Simulation summary

| Crystal | Space group | Case | Theory | Remark | Result |
|---|---|---|---|---|---|
| Al5AsSb4 | Imm2 | at 0.5 GPa | HLE16 | - | computed smallest direct gap 1.315 eV |
| PbCd<sub>3</sub>Se<sub>3</sub>Te | Pmm2 | biaxially strained by +1.5% in the (010) plane | B3LYP | - | computed band gap 2.27 eV |
| YTlSSe | P-6m2 | -3.6% strain applied along the [0001] axis | HSE | - | computed smallest direct gap 2.821 eV; strain energy E<sub>s</sub> 7.519 meV atom⁻¹; tension-positive uniaxial stress -2.373 GPa |
| Zr<sub>4</sub>GaC<sub>2</sub>S | P-6m2 | - | r²SCAN | doubtful | phonon-limited basal-plane resistivity at 300 K 20.88 μΩ-cm |
| TiSn<sub>3</sub>Te<sub>7</sub>S | Pm | - | rVV10 | - | D(E) averaged from about 0.4 eV below to about 0.4 eV above E<sub>F</sub> 0.458 states/eV per atom; G<sub>H</sub> 12.90 GPa; E<sub>Hill</sub> 33.43 GPa; Γ-point frequency of the computational cell's topmost phonon branch 268.2 cm^-1; ν<sub>H</sub> 0.295 |
| InB<sub>3</sub>Sb<sub>2</sub>As<sub>2</sub> | R3m | - | r²SCAN | - | V/N 19.3 Å³ per atom |
| SrAs<sub>2</sub>SeS<sub>3</sub> | P1 | - | AM05 | doubtful: it includes the strain energy of another functional's geometry | E<sub>f</sub> -0.62 eV per atom |
| LiZn<sub>2</sub>ScO<sub>4</sub> | I-42m | - | rigid-ion Morse (force field) | - | G<sub>H</sub> 25.70 GPa; E<sub>Hill</sub> 71.95 GPa; elastic stiffness constant C<sub>11</sub> 122.9 GPa; elastic stiffness constant C<sub>12</sub> 114.3 GPa; elastic stiffness constant C<sub>13</sub> 113.1 GPa; elastic stiffness constant C<sub>33</sub> 165.4 GPa |